Computed values

Compound & Space group & System & experiment & Method & Remark & Electron affinity (EA) [eV] \\
\hline
CrCl3 & - & sheet & - & r2SCAN meta-GGA & - & 4.94 \\
rutile SnO₂ (110) surface & - & 6.8 Å thick layer & SnO2 (P42/mnm): electron affinity = 4.9 eV & DFT (PBEsol) & - & 6.57 \\
AlS & - & sheet & - & HSE06 hybrid DFT & - & 3.67 \\
SrCdSnH2 & P3m1 & (11-20) surface, 9.5 Å film & - & DFT (PBEsol) & - & 3.81 \\
rhombohedral ordered Ga₀.₈Al₀.₂Sb (112̄0) surface & R3m & 4.3 Å thick layer & - & PBE0 & - & 3.28 \\
trigonal InGaAlSb₃ (112̄0) surface & P3m1 & 8.9 Å thick layer & - & HSE06 hybrid DFT & - & 3.79 \\
hexagonal MoSSe & P6₃mc & free-standing 2D crystal, 1 monolayer & - & DFT-LDA & doubtful & 4.50 \\
rocksalt AgCl (001) surface & Fm3̄m & 16.3 Å thick layer & AgCl (Fm-3m): electron affinity = 3 eV & DFT-LDA & - & 4.91 \\
trigonal Al₆As₅P (101̄0) surface & P31m & 18.1 Å thick layer & - & WC & - & 3.77 \\
rhombohedral Sb₂Se₃ & R3̄m & free-standing 2D crystal, 2 layers thick & Sb2Se3 (Pnma): electron affinity = 4.15 eV & r2SCAN+D4 & - & 4.84 \\
trigonal CuGaS₂ (112̄0) surface & P3m1 & 5.7 Å thick layer & - & DFT (PBE) & - & 4.33 \\
rutile-type CaBr₂ (001) surface & - & 8.8 Å thick layer & - & DFT (PBE) & - & 2.40 \\
Sc4AlN5 & I4/m & (110) surface, 4.9 Å film & - & DFT (PBEsol) & - & 2.08 \\
tetragonal ordered Sc₀.₈In₀.₂N (110) surface & I4/mmm & 9.0 Å thick layer & - & DFT (PBEsol) & - & 3.08 \\
trigonal HfSSe & P3m1 & free-standing 2D crystal, 1 monolayer & - & PBE+D3(BJ) & - & 5.00 \\
ordered Mg₀.₅Cd₀.₅I₂ & - & free-standing 2D crystal & - & HSE06 hybrid DFT & - & 3.55 \\